Calculated properties

| crystal | space group | system | theory | remark | result |
|---|---|---|---|---|---|
| W2SeTe3 | P2/m | - | r2SCAN+rVV10 | - | harmonic mean of the directional hole effective masses 1.396 mₑ |
| CaPbGeO4 | Fdd2 | - | PBEsol | - | harmonic mean of the directional hole effective masses 1.433 mₑ; polycrystalline shear modulus in the Voigt-Reuss-Hill approximation 27.27 GPa; Young's modulus (Voigt–Reuss–Hill average) 73.92 GPa; maximum zone-centre vibrational frequency of the computational cell 728.4 cm⁻¹; Voigt-Reuss-Hill Poisson ratio ν<sub>VRH</sub> 0.355; polycrystalline P-wave velocity 4.448 km s⁻¹ |
| SrGaAlSe4 | P4/nbm | - | r²SCAN | - | harmonic mean of the directional hole effective masses 0.739 mₑ |
| BeCuGaSe<sub>3</sub> | Cm | - | PBEsol | doubtful | harmonic mean of the directional hole effective masses 0.282 mₑ |
| CI<sub>2</sub>Y<sub>2</sub> | P-3m1 | sheet, thickness of 2 layers | r2SCAN+rVV10 | - | harmonic mean of the directional hole effective masses 0.367 mₑ |
| ZrSe2Br2 | P-1 | - | r²SCAN | - | harmonic mean of the directional hole effective masses 1.708 mₑ |
| CaN<sub>2</sub>SrZn | I4mm | - | HISS | doubtful | harmonic mean of the directional hole effective masses 0.805 mₑ |
| CuAg3Cd2I8 | C2 | - | HSE06 | doubtful: two programs disagree under PBEsol | harmonic mean of the directional hole effective masses 0.676 mₑ |
| Pt<sub>2</sub>Se<sub>6</sub>Sn | P-31m | - | MVS | - | harmonic mean of the directional hole effective masses 0.700 mₑ |
| Br<sub>2</sub>K<sub>3</sub>NaO | I4mm | - | PBEsol | doubtful | harmonic mean of the directional hole effective masses 1.421 mₑ |
| Cl<sub>6</sub>InTl | C2 | - | rev-vdW-DF2 | doubtful | harmonic mean of the directional hole effective masses 2.546 mₑ |
| lithium gallium sulfide (LiGaS<sub>2</sub>) | I-42d | - | HSEsol | - | harmonic mean of the directional hole effective masses 0.574 mₑ |
| Mo<sub>2</sub>S<sub>2</sub>SeTe | Pm | sheet, 1L | r2SCAN+D3(BJ) | doubtful | harmonic mean of the directional hole effective masses 0.652 mₑ |
| HfMg<sub>3</sub>Mn<sub>2</sub>N<sub>6</sub> | C2/m | - | r²SCAN | not the ground state | harmonic mean of the directional hole effective masses 0.854 mₑ; polycrystalline shear modulus in the Voigt-Reuss-Hill approximation 157.6 GPa; Young's modulus (Voigt–Reuss–Hill average) 377.7 GPa; largest on-site spin moment 2.938 μ_B; Voigt-Reuss-Hill Poisson ratio ν<sub>VRH</sub> 0.199; polycrystalline P-wave velocity 8.161 km s⁻¹ |
| S<sub>4</sub>SnZr | C2/c | - | TM | - | harmonic mean of the directional hole effective masses 1.030 mₑ |
| Li<sub>2</sub>N<sub>12</sub>NaNb<sub>3</sub>Sc<sub>6</sub> | Fmm2 | - | r²SCAN | doubtful | harmonic mean of the directional hole effective masses 1.206 mₑ |